Computed values

crystal & space group & system & functional & D(E) averaged from about 0.2 eV below to about 0.2 eV above EF [states/eV per atom] \\
\hline
RuNiAl2 & P4/mmm, no. 123 & (1 1 0) face, slab thickness = 12.6 Å & DFT (PBEsol) & 0.478 \\
L11 NiCu & - & (10-10) face, slab thickness = 5.6 Å & DFT-LDA & 1.299 \\